HISS predicts that the (100) HfTaGe surface (I4/mmm, #139) (7.7 Å thick) has a calculated band gap of 0.00 eV.
HSE predicts that the (010) BaPd₂SnSb surface (P2₁/m, #11) (9.3 Å thick) has a calculated band gap of 0.00 eV.
r²SCAN gives WPt₃ (I4/mmm, #139) a calculated band gap of 0.00 eV.
HSE gives the (101̄0) Sc₄RuCu₂Ga surface (R3̄m, #166) (3.9 Å thick) a calculated band gap of 0.00 eV.
r²SCAN predicts that a (100) surface slab of LaBi₃ (approximately 9 Å in thickness, {110}-oriented in the parent tetragonal frame, magnesium in place of the outermost bismuth) has a calculated band gap of 0.00 eV.
HSE predicts that the (010) TaMn₂B₄ surface (Immm, #71) (4.7 Å thick) has a calculated band gap of 0.00 eV.
r2SCAN+rVV10 predicts that the (010) ScGaN₂ surface (C2/m, #12) (7.7 Å thick) (remark: doubtful: the cell's symmetry or starting geometry may have kept it from a lower structure) has a calculated band gap of 0.61 eV.
HSE predicts that Sc3RhGaAl2Sn2 (Amm2) has a calculated band gap of 0.00 eV.
HSE predicts that the (010) surface of Ag2ClBr (Fmm2) (17.7 Å film) has a calculated band gap of 2.99 eV.
HSE gives the (112̄0) PtNi₃Al₆ surface (P3m1, #156) (8.1 Å thick) a calculated band gap of 0.00 eV.
PBEsol+U predicts that Cs2CuAgO2 (Fmmm) has a calculated band gap of 1.32 eV.
HSE gives Y₂ZrN₃ (P3̄m1, #164) a calculated band gap of 0.00 eV.